compound  space group  method  result  experiment
trigonal Li2GeN2  P-3m1  r2SCAN  density 4.40 g/cm³  -
PbCl2-type ThS2  Pnma  r²SCAN+rVV10  density 7.33 g/cm³; energy above competing phases -129 meV/atom; cohesive energy 6.50 eV/atom  density 7.36 g/cm³ (theoretical density), cohesive energy 6.15 eV per atom (heats of formation)
tetragonal Al2Ru2LaB  P4/mmm  r2SCAN  density 6.68 g/cm³; energy above competing phases -29 meV/atom; cohesive energy 5.67 eV/atom; states at Fermi level 0.32 per eV per atom  -
YP12I3  P21/m  r²SCAN+rVV10  density 3.60 g/cm³; energy above competing phases 24 meV/atom; cohesive energy 3.59 eV/atom  -
Li12Zn3Al3Sn2  R3m  r2SCAN  density 3.12 g/cm³; energy above competing phases 19 meV/atom; cohesive energy 2.33 eV/atom; states at Fermi level 0.20 per eV per atom  -
orthorhombic Zn2LiRbTe3  Ama2  r2SCAN  density 4.48 g/cm³; energy above competing phases 90 meV/atom; cohesive energy 2.53 eV/atom  -
cubic SnIr  P213  PBEsol  density 15.01 g/cm³; states at Fermi level 0.17 per eV per atom  -
LiGe  I41/amd  r2SCAN  density 4.21 g/cm³; energy above competing phases 34 meV/atom; cohesive energy 3.00 eV/atom; states at Fermi level 0.20 per eV per atom  LiGe (I41/a): density 3.75 g/cm³
orthorhombic BeNaBN2  Ima2  r2SCAN  density 2.31 g/cm³; energy above competing phases 41 meV/atom; cohesive energy 5.12 eV/atom  -
tetragonal AgPd5P  P4/mmm  r2SCAN  density 10.42 g/cm³; energy above competing phases 0 meV/atom; cohesive energy 4.15 eV/atom; states at Fermi level 0.38 per eV per atom  -
sulvanite Cu3NbTe4  P-43m  r²SCAN+rVV10  density 6.40 g/cm³; energy above competing phases -77 meV/atom; cohesive energy 3.98 eV/atom  -
triclinic MoLi4O5  P-1  r²SCAN+U  density 3.85 g/cm³; energy above competing phases 11 meV/atom  -
rhombohedral NaHS  R3m  r2SCAN  density 1.84 g/cm³; energy above competing phases -87 meV/atom; cohesive energy 2.93 eV/atom  NaHS (rhombohedral, R-3m): density 1.79 g/cm³
WAl3B8  R-3m  r2SCAN  density 5.63 g/cm³; energy above competing phases 39 meV/atom; states at Fermi level 0.20 per eV per atom  -
hexagonal TiBaS3  P63/mmc  r²SCAN+rVV10  density 4.10 g/cm³; energy above competing phases 11 meV/atom; cohesive energy 5.24 eV/atom  -
orthorhombic AlRhSi  Pnma  r2SCAN  density 6.07 g/cm³; energy above competing phases 137 meV/atom; cohesive energy 5.21 eV/atom; states at Fermi level 0.41 per eV per atom  -